HSE06 on r²SCAN geometries gives an O atom (bonded to 1 In, 1 Ga and 2 Zn; 2.57 Å from the defect) at interstitial H (charge -1; as H on metal; nearest metals Zn at 1.7 Å, In at 1.8 Å, Ga at 3.0 Å, Zn at 3.0 Å and Ga at 3.5 Å) in a-InGaZnO₄ cooled at a rate of 270 × 10¹² K/s (remark: such values missed their lab check; a learned potential made the glass; usually not the lowest form at this charge) an electric quadrupole coupling constant C_Q of the O-17 nucleus of -3.20 MHz.
harmonic transition-state theory on optB88-vdW//rev-vdW-DF2 gives the transfer of one C₂H₅ group from adsorbed Al(Me-amd)(C₂H₅)₂ to the Al/Co-terminated CoAl(110) surface to leave adsorbed Al(Me-amd)(C₂H₅) (Me-amd: N,N'-dimethylacetamidinate) (remark: the same calculation in rev-vdW-DF2 missed its lab check on barriers) a log10(kf/s⁻¹) at 200 °C of 7.8, a log10(kf/s⁻¹) at 300 °C of 8.5, a log10(kf/s⁻¹) at 400 °C of 9.0, a log₁₀(k_−1/s⁻¹), reverse step, per site with θ = 1 for each reacting adsorbate, T = 300 °C of 4.2 and a log₁₀ of the surface reaction probability per collision from the gas phase at 300 °C of 0.0.
r²SCAN+rVV10 predicts that Hf(NMe2)4 adsorbed on a free sheet of graphene (molecularly adsorbed at 0.77 per nm²) has a shortest nonbonded H···C distance between adsorbate H and surface C of 2.76 Å and a largest change in d(Hf–N) from the free to the adsorbed molecule of 0.016 Å.
RPBE//r²SCAN+rVV10 predicts that the reaction O-MoCl4* + iPrOH → O-MoCl3(OiPr)* + HCl (co-reactant's ligand exchange; following O-H* + MoCl5 → O-MoCl4* + HCl; the grafted Mo is bonded to one O of the surface) on α-cristobalite SiO2(101) with 4.9 single silanols per nm² (1.63 nm² cell) (remark: r2SCAN+rVV10 missed its lab check on barriers) has a surface reaction barrier from the adsorbed reactant, E_act of 0.85 eV, an apparent activation energy (TS relative to the separated reactants) of 0.83 eV, a reverse reaction barrier relative to the adsorbed product state of 0.07 eV and an Ea,overall incl. desorption (largest energy increase from any state to a later one) of 0.85 eV.
LAK on r²SCAN geometries gives an In atom (neighbours O at 2.03, 2.07, 2.11 and 2.17 Å; nearest metal Ga at 3.24 Å; 4.17 Å from the defect) at an O vacancy (charge +1; the missing O was bonded to 1 In, 2 Ga and 1 Zn; nearest metals In at 2.0 Å, Ga at 2.0 Å, Zn at 2.5 Å, Ga at 2.5 Å and Ga at 3.5 Å) in amorphous InGaZnO_x (In/Ga/Zn molar ratio 3/2/1) (remark: a learned potential made the glass; this form is never the stable one in HSE06) an integrated s spin density within the atom's PAW sphere of -0.002 electrons, a np↑ − np↓ within the atomic PAW sphere of -0.003 electrons and a nd↑ − nd↓ in the atom's PAW sphere of -0.001 electrons.
PBEsol on r²SCAN geometries gives glide on (0001) with slip vector 1/3[11̄00] in hexagonal InN (space group P6₃mc) (glide-set plane, n-type with a carrier density of 2×10²⁰ cm^-3) (remark: not checked against measurements) an unstable stacking fault energy γ_usf with relaxation only normal to the slip plane of 1394 mJ/m² and a generalised stacking fault energy at complete slip, with relaxation restricted to the normal direction of 67.5 mJ/m².
ωB97X-D3(BJ) predicts that gaseous ZrCpCl3⁻ (doublet, anion of: trichloro(cyclopentadienyl)zirconium) has a shortest center-to-ligand Zr-C distance of 2.390 Å, a longest Zr–C distance from the central atom to a ligand of 2.560 Å, a centre-to-ligand Zr–Cl distance of 2.472 Å, a smallest ∠(Cl–Zr–Cl) of 98 °, a ∠(Cl–Zr–Cl)_max of 109 ° and a smallest angle between the Zr–Cl and Zr–Cp vectors of 109 °.
HSE06 predicts that a vacancy of Mg next to interstitial H in MgO (space group Fm-3m) (charge 0, spin 1/2, about C4v symmetry, nucleus: O with 5 Mg at 2.02 to 2.06 Å, 3.05 Å from the atom with the most spin, mean of 4 alike) (remark: HSE06, which gave the structure, may spread the hole too far) has a Np↑ − Np↓ in the atom's PAW sphere of 0.024 electrons.
HSE06 gives missing O atom near the interface of amorphous SiO₂ with amorphous InGaZnO₄, atomistic model 2 (at a depth of 5.7 Å in amorphous SiO₂ from interface 1, 2-fold coordinated by Si) (remark: one site in one model; a metastable level; this method missed its lab check) a thermodynamic transition level ε(+1/0) relative to the valence band maximum of amorphous InGaZnO₄ of 0.37 eV, an E_CBM(a-InGaZnO₄) − ε(+1/0) of 2.26 eV, a thermodynamic transition level ε(+1/0) relative to the valence band maximum of amorphous SiO₂ of 1.53 eV and an E_CBM(a-SiO₂) − ε(+1/0) of 5.95 eV.
r²SCAN on HSE06 geometries gives Si-site Ti in beta-Si₃N₄ (charge -2, spin 1, about Cs symmetry, nucleus: Si with 4 N at 1.72 to 1.74 Å, 4.66 Å from the atom with the most spin) (remark: the isotropic part lacks core polarization) an isotropic HFCC of ²⁹Si of -16.0 MHz and a ²⁹Si anisotropic HFCC A_aniso (A∥ = A_iso + 2A_aniso) of -0.77 MHz.
ωB97M-V/SMD//B3LYP-D4 gives the aqueous cleavage of the Si-N bond of Si(NH2)(OH)2-NH2 (a cluster model of silicon nitride) by HF with H3O⁺ (3 further explicit waters, etchant at 1 mol/L, its parts already together, associative path) (remark: this method missed its lab check; ωB97M-V's Si-N barriers are far below those from measured etch rates) a gas-phase electronic component of the free-energy barrier at 25 °C of 106.2 kJ mol⁻¹, a continuum solvation contribution to the Gibbs energy of activation at 25 °C of -39.7 kJ mol⁻¹, a zero-point component ΔE_ZPE of the Gibbs activation energy at 25 °C of -15.2 kJ mol⁻¹, a thermal correction to ΔH‡ at 25 °C (ZPE not included) of 2.5 kJ mol⁻¹ and a -TΔS term in the Gibbs free energy barrier at 25 °C of -5.5 kJ mol⁻¹.
PBE0-D3(BJ) gives gaseous NbI a distance from the central Nb to the ligand I atom of 2.643 Å, an IAO atomic charge at the Nb center of 0.34 e and a Bader charge of the central Nb atom of 0.55 e.
r²SCAN + defect scattering theory gives Re on Al's site in Al6Re (space group Cmcm) (the 8f Al site) (remark: not checked against measurements; only the initial slope, as a whole at.% may add far less) a Δρ0,avg/c in the dilute limit of 97.4 μΩ cm per at.%, an a-axis residual resistivity per atomic percent in the dilute limit of 142 μΩ cm per at.%, a dilute-limit defect resistivity per at.% for current along b of 80.7 μΩ cm per at.% and a residual resistivity increase per at.% of defects along [001], dilute limit of 69.6 μΩ cm per at.%.
r²SCAN with spin–orbit coupling gives hexagonal Ir₃LuB₂ (space group P6/mmm) (remark: not checked against measurements; the lattice has imaginary phonons at 295 K in one or more functionals) a specific Sharvin conductance, (0001) plane of 0.629 ×10¹⁵ S/m², a specific Sharvin conductance, (101̄0) plane of 0.319 ×10¹⁵ S/m², a specific Sharvin conductance, (112̄0) plane of 0.319 ×10¹⁵ S/m², a specific Sharvin conductance, (101̄1) plane of 0.571 ×10¹⁵ S/m² and a direction-averaged specific Sharvin conductance of 0.452 ×10¹⁵ S/m².
r²SCAN+rVV10 predicts that the reaction [C6H5O]* + MoO2Cl2 → Cl* + [C6H5O]MoO2Cl at a full inhibitor layer of phenol (bound by phenol + OH* → C6H5O* + H2O; 3.6 per nm²), less one molecule per cell, on amorphous Al₂O₃ with 7.2 OH/nm² (surface cell area 1.11 nm²) (remark: one patch of a glass that a learned potential made; the slab has a lower form) has a partial charge of the reacting Al atom at the transition state from Bader analysis of 2.58 e, a partial charge of the reacting O atom at the transition state from Bader analysis of -1.34 e, a partial charge of the reacting Mo atom at the transition state from Bader analysis of 2.53 e and a partial charge of the reacting Cl atom at the transition state from Bader analysis of -0.62 e.
r²SCAN-D4/SMD//B3LYP-D4 predicts that Si-H bond oxidation by ClO⁻ in water (Si cluster model SiH(SiH₃)₂-H) (multistep oxidation in 1 M etchant with 3 extra explicit solvent waters) (remark: this method missed its lab check; the change with temperature is unreliable) has a log10 of the per-bond transition state theory rate in s⁻¹ at 80 °C in 1 M etchant of 3.8.